DFT results

Bi$_{2}$GaIn$_{2}$ in Ibam
functional: r2SCAN+rVV10
n(In 5s) per atom summed over filled states: 1.3
In 5s-band center vs. E$_{F}$ (occupied states): -4.68 eV
n(In 5p) per atom summed over filled states: 1.7
n(Ga 4s) per atom summed over filled states: 1.3
Ga 4s-band center vs. E$_{F}$ (occupied states): -5.48 eV
n(Ga 4p) per atom summed over filled states: 1.9

Sr4PdPt in I41/amd
functional: r2SCAN
spectral position of the reflectivity minimum: 390 nm
dip reflectance: 19 %

lanthanum gallium garnet in Ia$\bar{3}$d
functional: r2SCAN
shear elastic modulus: 76.1 GPa
elastic modulus: 197 GPa
negative ratio of transverse to axial strain: 0.30
volumetric mass density: 6.26 g/cm^3
bulk modulus: 161 GPa
universal anisotropic index: 0.00

RbBaMnO4 in Pnma
functional: r2SCAN+U
distance between the nearest manganese and oxygen atoms: 1.69 Å
distance between the nearest barium and oxygen atoms: 2.72 Å
distance between the nearest rubidium and oxygen atoms: 2.87 Å

CoSc$_{4}$ in I4$_{1}$/amd
functional: r2SCAN
mean Bader basin volume V$_{Bader}$ of Sc: 18.6 Å3
mean Bader basin volume V$_{Bader}$ of Co: 33.3 Å3

O$_{2}$Sn$_{3}$Sr$_{7}$ in Cmmm, recoil-free γ-ray resonance absorption by tin-119
functional: r2SCAN
average Mössbauer isomer shift (IS) referenced to CaSnO$_{3}$ or SnO$_{2}$: 1.90 mm/s

O$_{7}$P$_{2}$Pd in P2$_{1}$/c
functional: r2SCAN
atomic volume: 12.1 Å3/atom

Hf$_{4}$Ni$_{3}$Pd in Pmm2
functional: r2SCAN
DOS at the Fermi level (SOC included): 0.61 per eV per atom

La$_{5}$SSb$_{4}$ in Immm
functional: r2SCAN+rVV10
La 5d projected DOS at the Fermi level (states/eV per La atom): 0.40
La 4f projected DOS at the Fermi level (states/eV per La atom): 0.057
Sb 5s projected DOS at the Fermi level (states/eV per Sb atom): 0.001
Sb 5p projected DOS at the Fermi level (states/eV per Sb atom): 0.084
S 3p projected DOS at the Fermi level (states/eV per S atom): 0.028

C$_{3}$Ru$_{2}$Sc$_{2}$ in C2/m
functional: r2SCAN
C$_{46}$: -3.8 GPa

Sc4FePd3 in P4/mmm
functional: r2SCAN
interband ε$_{2}$ at 3 eV: 6.4
interband ε$_{2}$ at 5 eV: 12

HfSb$_{2}$Ti$_{3}$ in Pmc2$_{1}$
functional: r2SCAN
n(Sb 5p) per atom summed over filled states: 3.7
Sb 5p-band center vs. E$_{F}$ (occupied states): -3.87 eV

GaGeNi in F$\bar{4}$3m
functional: r2SCAN
real part ε$_{1}$ of the complex permittivity for 633 nm light: 3.2
imaginary permittivity ε″ at 633 nm: 11

SrSnSe2 in Cm
functional: r2SCAN+rVV10
effective mass of electrons: 0.20 m0

F$_{6}$GaLiPb in P312
functional: r2SCAN
lithium electric field gradient (V$_{zz}$): -0.012 ×10²¹ V/m²
lithium electric field gradient (EFG) asymmetry parameter: 0.00
absolute value of the nuclear quadrupole coupling constant of lithium: 0.011 MHz
highest Li NQR frequency: 0.006 MHz
lead electric field gradient (V$_{zz}$): -7.72 ×10²¹ V/m²
lead electric field gradient (EFG) asymmetry parameter: 0.00

YAu11In in C2/m
functional: r2SCAN
plasma energy ħω_p: 4.81 eV
square root of the mean-square Fermi velocity: 7.38 ×10⁵ m/s
λ × ρ$_{0}$: 16.8 ×10⁻¹⁶ Ω m²
minimum plasma energy ħω_p: 4.26 eV
Drude plasma energy (maximum over directions): 5.21 eV
ρ$_{0λ}$ along the best axis: 14.6 ×10⁻¹⁶ Ω m²